Q: What does PET-OMat-S+D3(BJ) (machine-learned potential) give for a neutral P monovacancy (3-fold site) in monoclinic SrP4 (space group P2_1/c) (30-atom cell, P-rich)?
A: The formation energy is 1.22 eV.

Task: estimate the r²SCAN result for a neutral Sc-on-Rh antisite in Sc2Rh6B (space group Fm-3m) (36-atom cell, from the pure elements).
Answer: formation energy -0.09 eV

Q: What does r²SCAN give for a neutral In monovacancy (site 2 of 7) in monoclinic ordered In0.875Ga0.125As0.75Sb0.25 (space group Pm) (32-atom cell, from the pure elements) (remark: doubtful)?
A: The formation energy is 2.86 eV.

Task: estimate the HSE result for a neutral Sc self-interstitial in monoclinic LaY2ScP4 (space group P2/m) (32-atom cell, from the pure elements) (remark: doubtful: it includes the strain energy of another functional's geometry).
Answer: formation energy 1.79 eV